DFT results

hybrid DFT (HSE06) gives a Mg–C defect pair ($\mathrm{Mg_{Si}}$–$\mathrm{C_{Si}}$) in α-quartz SiO$_{2}$ (charge -1, spin 1/2, about C1 symmetry, nucleus: O with 1 Si at 1.66 Å, with the most spin) a ¹⁷O principal hyperfine coupling constant (smallest in magnitude) of 95.1 MHz, an oxygen-17 hyperfine interaction tensor eigenvalue with the middle absolute value of 96.8 MHz, a ¹⁷O principal hyperfine coupling constant (largest in magnitude) of -310 MHz and an A$_{iso}$^core(¹⁷O) of 113 MHz. hybrid DFT (HSE06) predicts that interstitial N next to interstitial N in monoclinic HfO2 (P21/c) (charge -1, spin 1/2, about Ci symmetry, nucleus: O with 3 Hf at 2.06 to 2.11 Å and 1 N at 2.34 Å, 2.34 Å from the atom with the most spin, mean of 2 alike) has a ¹⁷O principal hyperfine coupling constant (smallest in magnitude) of -2.23 MHz, an oxygen-17 hyperfine interaction tensor eigenvalue with the middle absolute value of -2.35 MHz, a ¹⁷O principal hyperfine coupling constant (largest in magnitude) of -13.6 MHz and an A$_{iso}$^core(¹⁷O) of 2.52 MHz.